DFT results

PET-OMat-S (machine-learned potential) run on SbRh3 [Pm-3m] finished: mean atomic volume = 15 Å³/atom
PET-OMat-S (machine-learned potential) run on In4Sn [C2/m], +0.75% biaxial strain in the (001) plane finished: mean atomic volume = 28 Å³/atom
r2SCAN run on K2GaO2F [P-3m1] finished: mean atomic volume = 13 Å³/atom
PBEsol run on PtRu [P4/mmm] finished: mean atomic volume = 14 Å³/atom